Calculated properties

With r²SCAN, we obtain for O vacancy near the amorphous Al$_{2}$O$_{3}$/amorphous InGa$_{3}$Zn$_{2}$O$_{8}$ interface (a-InGa$_{3}$Zn$_{2}$O$_{8}$ side of interface 1, d = 0.3 Å) (remark: one site in one model; a metastable level in HSE06; the glass itself may hold the carrier; the same calculation in HSE06 missed its lab check) a (+1/0) charge transition level above the VBM of amorphous InGa$_{3}$Zn$_{2}$O$_{8}$ of 1.24 eV.

With HISS, we obtain for H_i near the a-HfO$_{2}$/a-InGa$_{3}$Zn$_{2}$O$_{8}$ interface (site in a-HfO$_{2}$ at 3.8 Å from interface no. 2, bound to 1 O in the +1 state and to 3 Hf in the -1 state) (remark: one site in one model; one charge is only metastable; includes a wider rearrangement of the stack; the same calculation in HSE06 missed its lab check) a (+1/-1) charge transition level above the VBM of amorphous InGa$_{3}$Zn$_{2}$O$_{8}$ of 4.31 eV.